Compound	Space group	Functional	Result
TiSn2	#70	DFT-r2SCAN	imaginary part of the interband dielectric function at 0.5 eV 67; imaginary part of the interband dielectric function at 0.75 eV 48; imaginary part of the interband dielectric function at 1 eV 39; imaginary part of the interband dielectric function at 1.25 eV 33; imaginary part of the interband dielectric function at 1.5 eV 27; imaginary part of the interband dielectric function at 2 eV 20
AgZn2	#227	DFT-r2SCAN	imaginary part of the interband dielectric function at 3 eV 13; imaginary part of the interband dielectric function at 5 eV 3.7
Rh2GeSb	#31	DFT-r2SCAN	imaginary part of the interband dielectric function at 3 eV 16; imaginary part of the interband dielectric function at 5 eV 12
ThCd2Pb	P4/mmm	DFT-r2SCAN	imaginary part of the interband dielectric function at 0.5 eV 70; imaginary part of the interband dielectric function at 0.75 eV 52; imaginary part of the interband dielectric function at 1 eV 35; imaginary part of the interband dielectric function at 1.25 eV 31; imaginary part of the interband dielectric function at 1.5 eV 25; imaginary part of the interband dielectric function at 2 eV 13
Ag2AuGeSe4	I-4	r2SCAN+rVV10	imaginary part of the interband dielectric function at 3 eV 4.8; imaginary part of the interband dielectric function at 5 eV 6.6
Cu3Al	#71	DFT-r2SCAN	imaginary part of the interband dielectric function at 0.5 eV 32; imaginary part of the interband dielectric function at 0.75 eV 14; imaginary part of the interband dielectric function at 1 eV 18; imaginary part of the interband dielectric function at 1.25 eV 8.5; imaginary part of the interband dielectric function at 1.5 eV 4.7; imaginary part of the interband dielectric function at 2 eV 2.0
AgSn5As4	#139	DFT-r2SCAN	imaginary part of the interband dielectric function at 0.5 eV 54; imaginary part of the interband dielectric function at 0.75 eV 65; imaginary part of the interband dielectric function at 1 eV 57; imaginary part of the interband dielectric function at 1.25 eV 42; imaginary part of the interband dielectric function at 1.5 eV 43; imaginary part of the interband dielectric function at 2 eV 34
EuZn2As2	#164	DFT-r2SCAN	imaginary part of the interband dielectric function at 0.5 eV 8.5; imaginary part of the interband dielectric function at 0.75 eV 6.3; imaginary part of the interband dielectric function at 1 eV 5.9; imaginary part of the interband dielectric function at 1.25 eV 3.7; imaginary part of the interband dielectric function at 1.5 eV 3.0; imaginary part of the interband dielectric function at 2 eV 4.3
HfBe	#63	DFT-r2SCAN	imaginary part of the interband dielectric function at 3 eV 7.0; imaginary part of the interband dielectric function at 5 eV 7.9
ScPd2Ga2Sn	#164	DFT-r2SCAN	imaginary part of the interband dielectric function at 3 eV 9.0; imaginary part of the interband dielectric function at 5 eV 9.9
BaLa2Zn6	#191	DFT-r2SCAN	imaginary part of the interband dielectric function at 3 eV 7.3; imaginary part of the interband dielectric function at 5 eV 7.3
MgIrCuSn	F-43m	DFT-r2SCAN	imaginary part of the interband dielectric function at 3 eV 14; imaginary part of the interband dielectric function at 5 eV 8.3
Ca3Cu2Ga4	#12	DFT-r2SCAN	imaginary part of the interband dielectric function at 0.5 eV 53; imaginary part of the interband dielectric function at 0.75 eV 35; imaginary part of the interband dielectric function at 1 eV 26; imaginary part of the interband dielectric function at 1.25 eV 36; imaginary part of the interband dielectric function at 1.5 eV 25; imaginary part of the interband dielectric function at 2 eV 18
LaY4Pd5	P4/mmm	DFT-r2SCAN	imaginary part of the interband dielectric function at 3 eV 6.2; imaginary part of the interband dielectric function at 5 eV 9.5
Y6As2Te3Se	C2/m	r2SCAN+rVV10	imaginary part of the interband dielectric function at 3 eV 4.9; imaginary part of the interband dielectric function at 5 eV 9.4
double perovskite Sr2MgReO6	-	DFT-r2SCAN	imaginary part of the interband dielectric function at 3 eV 0.53; imaginary part of the interband dielectric function at 5 eV 2.6